Calculated properties

Task: estimate the transition-state theory on rev-vdW-DF2//r²SCAN+rVV10 (no better than guessing on published processes) result for the initial uptake of pentakis(dimethylamido)tantalum after the inhibitor aniline (100 Pa; a layer with a one-molecule gap in each cell wherever it stays) on clean Ru(0001) surface versus an a-SiO$_2$ surface with 4.1 OH groups per nm² (at 10 Pa precursor) (remark: this method missed its lab check on sticking probabilities; first steps on ideal surfaces, not a film's selectivity; one patch of a glass that a learned potential made; the slab has a lower form; this approach missed its lab check on selectivity; uptake on Ru(0001) may be too high).
Answer: log10 of the uptake rate on Ru(0001) over that on SiO2 (150 °C) -1.5, log10 of the uptake rate on Ru(0001) over that on SiO2 (250 °C) -3.2 and log10 of the uptake rate on Ru(0001) over that on SiO2 (350 °C) -4.2